Ru$_{2}$Sm$_{5}$ (No. 15) was studied in DFT (r2SCAN), where its 5d orbital population per Sm atom (occupied states) equals 2.1, its band center ε_5d − E$_{F}$ of occupied Sm states equals -1.72 eV, its 4d orbital population per Ru atom (occupied states) equals 7.5 and its band center ε_4d − E$_{F}$ of occupied Ru states equals -1.98 eV.
Within DFT (r2SCAN), AsFeP (No. 31) is found to have a 3p orbital population per P atom (occupied states) of 3.4 and a phosphorus 3p band centre (filled states only, valence band top at zero) of -3.81 eV.
FeCo2CuN (P4/mmm) was studied in DFT (r2SCAN), where its 3d orbital population per Fe atom (occupied states) equals 6.6, its band center ε_3d − E$_{F}$ of occupied Fe states equals -3.19 eV, its 3d orbital population per Co atom (occupied states) equals 7.7, its band center ε_3d − E$_{F}$ of occupied Co states equals -2.52 eV, its 3d orbital population per Cu atom (occupied states) equals 9.8 and its band center ε_3d − E$_{F}$ of occupied Cu states equals -2.90 eV.
Within r²SCAN+rVV10, C$_{15}$H$_{15}$Cl$_{2}$N$_{3}$O$_{4}$ (No. 2) is found to have a 2p orbital population per C atom (occupied states) of 2.6, a carbon 2p band centre (filled states only, valence band top at zero) of -5.39 eV, a 1s orbital population per H atom (occupied states) of 0.7, a hydrogen 1s band centre (filled states only, valence band top at zero) of -5.58 eV, a 2p orbital population per O atom (occupied states) of 4.3 and an oxygen 2p band centre (filled states only, valence band top at zero) of -4.32 eV.
CaF$_{2}$KMg$_{5}$NaO$_{22}$Si$_{8}$ (No. 5) was studied in DFT (r2SCAN), where its 3p orbital population per K atom (occupied states) equals 6.0, its potassium 3p band centre (filled states only, valence band top at zero) equals -11.47 eV, its 3p orbital population per Si atom (occupied states) equals 0.9, its silicon 3p band centre (filled states only, valence band top at zero) equals -4.72 eV, its 2p orbital population per O atom (occupied states) equals 5.3 and its oxygen 2p band centre (filled states only, valence band top at zero) equals -2.86 eV.
Within r²SCAN+U+rVV10, Ag$_{5}$Cl$_{12}$Ni (No. 12) is found to have a 4d orbital population per Ag atom (occupied states) of 9.5, a silver 4d band centre (filled states only, valence band top at zero) of -3.25 eV, a 3d orbital population per Ni atom (occupied states) of 8.3, a nickel 3d band centre (filled states only, valence band top at zero) of -3.54 eV, a 3p orbital population per Cl atom (occupied states) of 5.4 and a chlorine 3p band centre (filled states only, valence band top at zero) of -2.57 eV.
Within r²SCAN+rVV10, CaPSb$_{2}$ (No. 99) is found to have a 5s orbital population per Sb atom (occupied states) of 1.7, a band center ε_5s − E$_{F}$ of occupied Sb states of -9.22 eV, a 5p orbital population per Sb atom (occupied states) of 3.3, a 3p orbital population per P atom (occupied states) of 4.3 and a band center ε_3p − E$_{F}$ of occupied P states of -1.82 eV.
Within DFT (r2SCAN), AlFeHfRu (No. 216) is found to have a 3p orbital population per Al atom (occupied states) of 2.3 and a band center ε_3p − E$_{F}$ of occupied Al states of -3.29 eV.
Ge$_{2}$PdTi$_{6}$ (No. 189) was studied in DFT (r2SCAN), where its 4p orbital population per Ge atom (occupied states) equals 3.2 and its band center ε_4p − E$_{F}$ of occupied Ge states equals -3.06 eV.
Au$_{8}$Cu$_{2}$Hf (No. 12) was studied in DFT (r2SCAN), where its 5d orbital population per Hf atom (occupied states) equals 3.1, its band center ε_5d − E$_{F}$ of occupied Hf states equals -3.57 eV, its 3d orbital population per Cu atom (occupied states) equals 9.8, its band center ε_3d − E$_{F}$ of occupied Cu states equals -2.36 eV, its 5d orbital population per Au atom (occupied states) equals 9.7 and its band center ε_5d − E$_{F}$ of occupied Au states equals -4.87 eV.
Within r²SCAN+rVV10, C$_{12}$H$_{8}$Br$_{2}$N$_{2}$O$_{2}$Ru (No. 7) is found to have a 2p orbital population per C atom (occupied states) of 2.5, a carbon 2p band centre (filled states only, valence band top at zero) of -5.46 eV, a 2p orbital population per O atom (occupied states) of 4.4, an oxygen 2p band centre (filled states only, valence band top at zero) of -6.66 eV, a 4p orbital population per Br atom (occupied states) of 5.5 and a bromine 4p band centre (filled states only, valence band top at zero) of -1.45 eV.
RuV$_{7}$ (No. 229) was studied in DFT (r2SCAN), where its 3d orbital population per V atom (occupied states) equals 4.0, its band center ε_3d − E$_{F}$ of occupied V states equals -1.44 eV, its 4d orbital population per Ru atom (occupied states) equals 7.3 and its band center ε_4d − E$_{F}$ of occupied Ru states equals -3.16 eV.
MnPt$_{3}$Sb$_{4}$Sr$_{2}$ (No. 115) was studied in DFT (r2SCAN), where its 3d orbital population per Mn atom (occupied states) equals 5.5, its band center ε_3d − E$_{F}$ of occupied Mn states equals -3.45 eV, its 5d orbital population per Pt atom (occupied states) equals 9.2, its band center ε_5d − E$_{F}$ of occupied Pt states equals -3.55 eV, its 5s orbital population per Sb atom (occupied states) equals 1.7 and its band center ε_5s − E$_{F}$ of occupied Sb states equals -9.89 eV.
Within DFT (r2SCAN), Ga$_{3}$Pd$_{4}$ (No. 148) is found to have a 4d orbital population per Pd atom (occupied states) of 9.3, a band center ε_4d − E$_{F}$ of occupied Pd states of -3.44 eV, a 4s orbital population per Ga atom (occupied states) of 1.1, a band center ε_4s − E$_{F}$ of occupied Ga states of -6.89 eV, a 4p orbital population per Ga atom (occupied states) of 2.0 and a band center ε_4p − E$_{F}$ of occupied Ga states of -4.01 eV.
Within r²SCAN+U, F$_{7}$PuTl$_{3}$ (No. 8) is found to have a 6s orbital population per Tl atom (occupied states) of 1.8, a thallium 6s band centre (filled states only, valence band top at zero) of -2.11 eV, a 6p orbital population per Tl atom (occupied states) of 0.4, a thallium 6p band centre (filled states only, valence band top at zero) of -3.05 eV, a 6d orbital population per Pu atom (occupied states) of 1.2 and a plutonium 6d band centre (filled states only, valence band top at zero) of -3.96 eV.
Within r²SCAN+rVV10, the potassium praseodymium thulium telluride K3PrTm2Te6 (C2/m, monoclinic) is found to have a 5p orbital population per Te atom (occupied states) of 4.8 and a tellurium 5p band centre (filled states only, valence band top at zero) of -1.71 eV.